Computed values

Q: What does r2SCAN+rVV10 give for the band of the O-H stretch of OH bonded to Si (one mode per cell) at the reacting site after the step O-H* + (O)2Hf(C5H5)(NMe2)* → (O)3Hf(C5H5)* + HNMe2 (earlier: HfCp(NMe2)3 binds at O-H and loses NMe2 as HNMe2, then the grafted group loses NMe2 as HNMe2 to another O-H) on amorphous SiO₂ surface with 4.1 OH groups per nm² (1.5 nm² per periodic cell) (remark: not checked against measurements; one small patch, and a learned potential made the glass; the product may have lower forms)?
A: The IR band intensity per simulation cell (electric field along the surface normal) is 0.4 km/mol.

Task: estimate the DFT (PBEsol) result for the band of the skeletal bend at CH bonded to two C and Pt (mixed with the skeletal bend at C bonded to three C; the lower in wavenumber of 2 such; 2 modes per cell) at the reacting site after the step Pt(MeCp)Me3 → Pt(MeCp)Me2* + Me* on bare iridium (111) substrate (1.0 nm² per periodic cell) (remark: not checked against measurements; other bonds also changed, which the equation doesn't show; the product may have lower forms).
Answer: IR band intensity per simulation cell (electric field along the surface normal) 1.3 km/mol

Task: estimate the DFT (PBEsol) result for the band of the skeletal bend at Hf bonded to six O (mixed with the Mo-O stretch of O bonded to two Hf and Mo; skeletal bend at Mo bonded to Cl and five O; one mode per cell) at the reacting site before the step O-H* + O-MoO2Cl* → (O)2MoO2* + HCl (earlier: MoO2Cl2 binds at O-H and loses Cl as HCl) on HfO₂(001) (monoclinic, hydroxylated, 7.6 bridging OH/nm²) (1.1 nm² per periodic cell) (remark: not checked against measurements; less sure, as it couples to atoms that were held; rough, from few k-points).
Answer: per-cell infrared absorption intensity summed over x and y in the surface plane 560 km/mol

Q: What does DFT (PBEsol) give for the band of the symmetric B-Cl stretch of Cl bonded to B (mixed with the Si-B stretch of B bonded to two Cl and Si; motion of the slab's own bonds; the lower in wavenumber of 2 such; one mode per cell) at the reacting site after the step Si-H* + BCl3 → Si-BCl2* + HCl on Si(100)-(2×1), with one H on each dimer atom (1.2 nm² cell) (remark: not checked against measurements; the product may have lower forms; less sure, as it couples to atoms that were held; rough, from few k-points)?
A: The per-cell infrared absorption intensity summed over x and y in the surface plane is 3.1 km/mol.

Q: What does DFT (PBEsol) give for the band of the rock of NH2 bonded to Si (5 modes per cell) at the reacting site before the step Mo(CO)6 → Mo(CO)5* + CO on β-Si₃N₄(0001) functionalized with NH₂ at 6.0/nm² and NH at 6.0/nm² (1.5 nm² per periodic cell) (remark: not checked against measurements)?
A: The IR band intensity per simulation cell (electric field along the surface normal) is 5.0 km/mol.

Task: estimate the rev-vdW-DF2 result for the band of the rock of CH3 bonded to N (mixed with the N-C stretch of CH2 bonded to C and N; rock of CH3 bonded to C; the higher in wavenumber of 2 such; 3 modes per cell) at the reacting site after the step O-H* + Hf(NEtMe)4 → O-Hf(NEtMe)3* + HNEtMe on 2×1-reconstructed (100) face of germanium with each row consisting of identically oriented OH–Ge–Ge–H dimers (1.3 nm² per periodic cell) (remark: not checked against measurements; the product may have lower forms).
Answer: IR band intensity per simulation cell (electric field along the surface normal) 7.8 km/mol

Task: estimate the rev-vdW-DF2 result for the band of the C-H stretch of CH bonded to two C and three W (one mode per cell) at the reacting site after the step RuCp2 → Ru(C5H5)* + C5H5* on bare W(110) (1.1 nm² cell) (remark: not checked against measurements; the product may have lower forms).
Answer: IR band intensity per simulation cell (electric field along the surface normal) 0.3 km/mol

Task: estimate the DFT (PBEsol) result for the band of the C-H stretch of CH3 bonded to three Mo (the lower in wavenumber of 2 such; one mode per cell) at the reacting site after the step Pt(MeCp)Me3 → Pt(MeCp)Me2* + Me* on bare molybdenum (110) substrate (1.1 nm² per periodic cell) (remark: not checked against measurements; other bonds also changed, which the equation doesn't show; the product may have lower forms).
Answer: IR band intensity per simulation cell (electric field along the surface normal) 0.3 km/mol

Task: estimate the r2SCAN+rVV10 result for the band of the Ga-O stretch of OH bonded to Ga and In (one mode per cell) at the reacting site before the step O-GaMe2* + H2O → O-GaMe(OH)* + CH4 (earlier: GaMe3 binds at O-H and loses Me as CH4) on amorphous InGaZnO₄ surface with 6.9 OH groups per nm² (1.2 nm² per periodic cell) (remark: not checked against measurements; one small patch, and a learned potential made the glass; less sure, as it couples to atoms that were held).
Answer: IR band intensity per simulation cell (electric field along the surface normal) 1.3 km/mol

Q: What does DFT (PBEsol) give for the band of the C-O stretch of O bonded to C and Ru (2 modes per cell) at the reacting site after the step W(CO)5* → W(CO)4* + CO* (earlier: W(CO)6 dissociates at its bond to CO) on bare ruthenium (0001) substrate (1.0 nm² per periodic cell) (remark: not checked against measurements; the product may have lower forms)?
A: The IR band intensity per simulation cell (electric field along the surface normal) is 4.3 km/mol.

Q: What does r2SCAN+rVV10 give for the band of the Mo-O stretch of O bonded to Mo and three Ti (mixed with the symmetric Ti-O stretch of O bonded to Mo and three Ti; one mode per cell) at the reacting site after the step O-H* + MoO2Cl2 → O-MoO2Cl* + HCl on TiN(111) with 1 ML O in the next-layer N positions and H on one third of the O (0.9 nm² per periodic cell) (remark: not checked against measurements; an idealized termination; the product may have lower forms)?
A: The IR band intensity per simulation cell (electric field along the surface normal) is 0.1 km/mol.

Q: What does DFT (PBEsol) give for the band of the symmetric Mo-O stretch of O bonded to Mo (one mode per cell) at the reacting site after the step O-H* + MoO2Cl2 → O-MoO2Cl* + HCl on GaAs(110) slab with a single H adsorbed on every top-layer As and a single OH on every top-layer Ga (1.4 nm² per periodic cell) (remark: not checked against measurements; the product may have lower forms)?
A: The IR band intensity per simulation cell (electric field along the surface normal) is 20 km/mol.

Task: estimate the rev-vdW-DF2 result for the band of the umbrella of CH3 bonded to N (6 modes per cell) at the reacting site after the step O-H* + Hf(NMe2)4 → O-Hf(NMe2)3* + HNMe2 on Si₀.₅Ge₀.₅(100), dimers OH-terminated on Si and H-terminated on Ge, alternating sides along the row (1.2 nm² per periodic cell) (remark: not checked against measurements; one random arrangement of the alloy; the product may have lower forms).
Answer: IR band intensity per simulation cell (electric field along the surface normal) 3.1 km/mol

Q: What does DFT (PBEsol) give for the band of the In-Cl stretch of Cl bonded to In (one mode per cell) at the reacting site after the step MoO2Cl2 → MoO2Cl* + Cl* on bare InAs(110) (1.6 nm² cell) (remark: not checked against measurements; the product may have lower forms; rough, from few k-points)?
A: The per-cell infrared absorption intensity summed over x and y in the surface plane is 71 km/mol.

Q: What does rev-vdW-DF2 give for the band of the torsion of CH3 bonded to N (the higher in wavenumber of 2 such; 3 modes per cell) at the reacting site after the step C-H* + Hf(NMe2)4 → C-Hf(NMe2)3* + HNMe2 on (111)-oriented diamond with hydrogen termination (one H per topmost C) (0.9 nm² per periodic cell) (remark: not checked against measurements; the product may have lower forms)?
A: The IR band intensity per simulation cell (electric field along the surface normal) is 6.4 km/mol.

Task: estimate the rev-vdW-DF2 result for the band of the rock of CH3 bonded to Si (mixed with the antisymmetric Si-C stretch of CH3 bonded to Si; the 2nd highest in wavenumber of 3 such; 2 modes per cell) at the reacting site after the step O-H* + SiMe3(NMe2) → O-SiMe3* + HNMe2 on ZrO₂(001) (monoclinic, hydroxylated, 7.5 bridging OH/nm²) (1.1 nm² per periodic cell) (remark: not checked against measurements; the product may have lower forms).
Answer: IR band intensity per simulation cell (electric field along the surface normal) 3.4 km/mol